DFT results

When Y<sub>3</sub>C<sub>4</sub> [P4/mnc] is calculated with r²SCAN, the elongation of the equilibrium shape is 1.25, the flatness of the equilibrium shape is 1, the share of the equilibrium shape on its main form of face is 42 %, the mean surface energy of the equilibrium shape is 1.35 J/m², the formation energy of a 5 nm particle is -0.308 eV per atom and the sphericity of the equilibrium shape is 0.91.
We ran r2SCAN+rVV10 on WAs<sub>2</sub> [C2/m] (NM calculation) and found that its volume is 16.9 Å³/atom.
When G-phase Co<sub>16</sub>Zr<sub>6</sub>Ge<sub>7</sub> is calculated with r²SCAN, the largest atomic moment is 1.37 μB, the magnetisation is 0.00 T, the size of the spin polarisation at Fermi level is 0.00 % and the lead of parallel spins over the best other order is -43 meV per magnetic atom.
We ran r²SCAN on KNaLaNbO5 [P4/nmm] and found that its shear modulus is 38 GPa and its Young's modulus is 98 GPa.
Experimentally, PbCN2 (Pnma) has a density of 6.8 g/cm³. When PbCN<sub>2</sub> [Pnma] is calculated with r2SCAN+rVV10, the density is 6.61 g/cm³, the energy above competing phases is 53 meV/atom and the cohesive energy is 5.07 eV/atom.
We ran r²SCAN on Ti<sub>6</sub>O<sub>2</sub>N [P-31m] (partner: Ag(111), face: (0 0 1)) and found that its work of adhesion to Ag(111) by r2SCAN is 2.97 J/m² and its wetting ratio with Ag(111) by r2SCAN is 1.64.
When the PdNiSi<sub>2</sub> (110) surface [Pmc2<sub>1</sub>] (slab: large) is calculated with the study of adsorption in BEEF-vdW (on RPBE's structures), the spread of the adsorption energy of H over BEEF-vdW's ensemble is 0.05 eV, the spread of the adsorption energy of S over BEEF-vdW's ensemble is 0.14 eV and the spread of the adsorption energy of H less that of S over BEEF-vdW's ensemble is 0.15 eV.
We ran r2SCAN+rVV10, against HSE06's band edges on an arsenic substitutional on sulfur (AsS) in CdAg<sub>2</sub>SiSe<sub>3</sub>S [Cm] and found that its defect's acceptor level, above the valence-band top is 0.86 eV, its defect's deepest level, from the nearer band edge is 0.66 eV, its peak of the defect's emission is 0.66 eV and its defect's classical barrier to capture is 0.55 eV.